{"compound": "MoCr2C", "space_group": "Cmcm", "method": "DFT (r2SCAN)", "longest distance from Mo to its first shell of neighbours [Å]": 2.930}
{"compound": "InMnVH6", "space_group": "P312, No. 149", "method": "PBEsol+SOC", "net magnetic moment [μB/atom]": 0.11}
{"compound": "Lu2Cu2SrPbS6", "space_group": "Amm2, No. 38", "system": "ε_[100] = -0.75%, uniaxial", "method": "hybrid DFT (HSE06)", "lattice constant a [Å]": 9.979, "lattice constant b [Å]": 3.900, "lattice constant c [Å]": 13.01, "density [g/cm³]": 6.323, "mean distance to the nearest neighbour [Å]": 2.502, "shortest distance from Sr to its first shell of neighbours [Å]": 2.973}
{"compound": "MgSn4N5", "space_group": "Immm, No. 71", "method": "PET-MAD-S 1.6 (machine-learned potential)", "remark": "without LO-TO splitting", "highest zone-center phonon frequency [cm-1]": 504}
{"compound": "Pb2TiO4", "space_group": "I4/mmm", "method": "RS-DDH", "calculated smallest direct gap [eV]": 2.500}
{"compound": "AgAuGeO2", "space_group": "C2/c, No. 15", "system": "same cell size and shape as AgAuSnO2", "method": "DFT (r2SCAN)", "remark": "doubtful", "hole mass (harmonic mean over directions) [m_e]": 0.612}
{"compound": "Ti10Mn8FeRu", "space_group": "I4/mmm, No. 139", "method": "DFT (r2SCAN)", "remark": "doubtful", "formation energy [eV/atom]": -0.22}
{"compound": "MgY2", "space_group": "I4/mmm, No. 139", "method": "hybrid DFT (HSE06)", "volume [Å³/atom]": 29.8}
{"compound": "Sr3Ga2O6", "space_group": "R-3c, No. 167", "method": "DFT (PBEsol)", "calculated band gap [eV]": 2.39}
{"compound": "C16H8Br2N2O2", "space_group": "P21/c", "method": "rVV10", "hole mass (harmonic mean over directions) [m_e]": 4.287}
{"compound": "ordered Mg0.5Cd0.5Se", "space_group": "P-4m2, No. 115", "system": "same cell size and shape as MgCdS2", "method": "hybrid DFT (HSE06)", "calculated band gap [eV]": 2.83}
{"compound": "MgScNO", "space_group": "Pbcm", "system": "at 6 GPa", "method": "DFT (PBEsol)", "remark": "doubtful", "hole mass (harmonic mean over directions) [m_e]": 0.480}